Computed values

We ran r2SCAN on RbScH2O (P4/mmm) and found that its volume is 15 Å3/atom.